{"compound": "HfVN2", "space_group": "P4/mmm", "method": "r2SCAN", "remark": "doubtful: the cells may be in different spin or electronic states, so their differences needn't come from the stated change", "mixing energy relative to HfN and VN in the Fm3̄m structure [meV atom⁻¹]": 62.41}